r2SCAN+D3(BJ) gives a sheet of SbSe2 in C2/m (1 layer) an electron affinity of 3.90 eV. r2SCAN+rVV10 gives a substitutional Ag impurity at the Al site in 3R-CuAlO<sub>2</sub> (1 in 16) a net spin moment of the cell of 2 μB and a largest spin moment on one atom of 0.617 μB.